Calculated properties

Calculations on GdGa2AlO6 (space group Cm) with GGA-PBEsol yield a heat of formation of -2.57 eV per atom.

Calculations on Nb6AlAs (space group Pm-3) with MS2 (remark: doubtful: it includes the strain energy of another functional's geometry) yield a heat of formation of -0.33 eV per atom.

With GGA-PBE, we obtain for baddeleyite-type hafnium dioxide (remark: doubtful: it includes the strain energy of another functional's geometry) a heat of formation of -3.45 eV per atom. Experimentally, it has a formation enthalpy of -1144.7 kJ/mol (monoclinic, 298 K).

With GGA-PBEsol, we obtain for molybdenum mononitride (space group P6_3/mmc) a heat of formation of -0.63 eV per atom. Experimentally, MoN (phase not stated) has a formation enthalpy of -17 kcal/mol, or -0.369 eV/atom.

Calculations on WReO6 (space group P4/mmm) with GGA-PBEsol (remark: doubtful) yield a heat of formation of -1.92 eV per atom.

Calculations on ordered Cd0.5Mg0.5S0.75Te0.25 (space group P3m1) with optB88-vdW yield a heat of formation of -1.08 eV per atom.

With PET-OMat-S (machine-learned potential), we obtain for Ga3Al2Sb3Bi2 (space group R3m) a heat of formation of -0.04 eV per atom.

With GGA-PBE, we obtain for ordered In1.5Ga0.5O3 (space group R-3) a heat of formation of -1.59 eV per atom.

With GGA-PBE, we obtain for Pt3Hg3Mg2 (space group Pm) a heat of formation of -0.29 eV per atom.

With GGA-PBE, we obtain for SmFe2Ni3P3 (space group Cmcm) a heat of formation of -0.75 eV per atom.

Calculations on ordered In0.5Al0.5P0.5As0.5 (space group P-4m2) with GGA-PBEsol (remark: doubtful: it includes the strain energy of another functional's geometry) yield a heat of formation of -0.33 eV per atom.

Calculations on ordered Ga0.5Al0.5Sb (space group F-43m) with GGA-PBE (remark: doubtful: it includes the strain energy of another functional's geometry) yield a heat of formation of -0.16 eV per atom.

With DFT-LDA, we obtain for InHgO (space group Cmme) (remark: doubtful: it includes the strain energy of another functional's geometry) a heat of formation of -0.27 eV per atom.

With PET-OMAD-S (machine-learned potential), we obtain for PbZn2SSe2 (space group P-3m1) a heat of formation of -0.45 eV per atom.

Calculations on ordered CsO3I0.5Br0.5 (space group Cm) with SevenNet-0 (machine-learned potential) yield a heat of formation of -0.89 eV per atom.

With DFT-LDA, we obtain for Cs2FeCl4 (space group I4/mmm) a heat of formation of -1.77 eV per atom.